According to N12, the (11-20) surface plane of Mg<sub>2</sub>CdHgSe<sub>4</sub> (space group P3m1) (t<sub>film</sub> = 6.4 Å) (remark: doubtful: it includes the strain energy of another functional's geometry) has a surface energy of 0.3 J m⁻².
At the PET-OMat-S (machine-learned potential) level, the (0 1 0) surface plane of Rb<sub>2</sub>SrSn<sub>2</sub>Se<sub>4</sub> (space group C2/m) (t<sub>film</sub> = 6.3 Å) shows a surface energy of 0.3 J m⁻².
According to PBEsol, the (0 0 1) surface plane of AgIn<sub>4</sub> (space group I4/m) (t<sub>film</sub> = 7.3 Å) (remark: doubtful: the cell's symmetry or starting geometry may have kept it from a lower structure) has a surface energy of 0.4 J m⁻².
According to r2SCAN, the (1 1 0) surface plane of ordered Mg<sub>0.5</sub>Zn<sub>0.5</sub>La (space group Fm-3m) (t<sub>film</sub> = 10.7 Å) has a surface energy of 0.8 J m⁻².
According to SOGGA, the (1 0 0) surface plane of Ru<sub>3</sub>PtNi<sub>2</sub> (space group Pmma) (t<sub>film</sub> = 7.4 Å) (remark: doubtful: it includes the strain energy of another functional's geometry) has a surface energy of 3.0 J m⁻².
At the r2SCAN level, the (0 0 1) surface plane of Rh<sub>2</sub>Zn (space group I4/mmm) (t<sub>film</sub> = 16.4 Å) shows a surface energy of 2.8 J m⁻².
According to mBEEF, the (1 0 0) surface plane of YCu<sub>2</sub>Ga<sub>2</sub> (space group P4/nmm) (t<sub>film</sub> = 8.1 Å) (remark: doubtful: it includes the strain energy of another functional's geometry) has a surface energy of 1.4 J m⁻².
At the HSE06 level, the (0 0 1) surface plane of K<sub>2</sub>Pd<sub>3</sub>Te<sub>4</sub> (space group Fmmm) (t<sub>film</sub> = 13.5 Å) shows a surface energy of 0.1 J m⁻².
At the SOGGA level, the (0 0 1) surface plane of W<sub>2</sub>Mo<sub>9</sub> (space group C2/m) (t<sub>film</sub> = 10.9 Å) (remark: doubtful: it includes the strain energy of another functional's geometry) shows a surface energy of 3.8 J m⁻².
According to PBEsol, the (1 0 0) surface plane of ordered Ta<sub>0.125</sub>Nb<sub>0.875</sub> (space group I4/mmm) (t<sub>film</sub> = 6.9 Å) has a surface energy of 2.4 J m⁻².
At the optB86b-vdW level, the (1 1 0) surface plane of Nb<sub>3</sub>In (space group P4/mmm) (t<sub>film</sub> = 4.8 Å) (remark: doubtful: it includes the strain energy of another functional's geometry) shows a surface energy of 1.9 J m⁻².
According to LDA, the (100) surface of YB2C (space group Pbam) (13.4 Å film) (remark: doubtful: it includes the strain energy of another functional's geometry) has a surface energy of 2.7 J m⁻².